Computed values

Q: What does LAK ΔSCF on r2SCAN geometries give for a Ga atom (neighbours O at 1.83, 1.89, 1.90, 2.02 and 2.12 Å; nearest metal Zn at 2.90 Å) in low-density a-InGaZnO4 (ρ = 4.75 g/cm³) (undefected host, quenched structure no. 6) (remark: not checked against measurements; a learned potential made the glass)?
A: The Ga 2p core-level shift (CLS) from the mean Ga binding energy in the pristine film is -0.12 eV.